We ran r²SCAN on YScIrZn [F-43m] and found that its formation energy is -0.70 eV per atom.

When Cd7S4Te3 [Imm2] is calculated with GGA-PBEsol, the formation energy is -0.50 eV per atom.

When Pb3Se2Sn2Te3 [R3m, rhombohedral] is calculated with TM (remark: doubtful: it includes the strain energy of another functional's geometry), the formation energy is -0.41 eV per atom.

When Rb2ScInI4Br2 [P-1] is calculated with MS2 (remark: doubtful: it includes the strain energy of another functional's geometry), the formation energy is -1.46 eV per atom.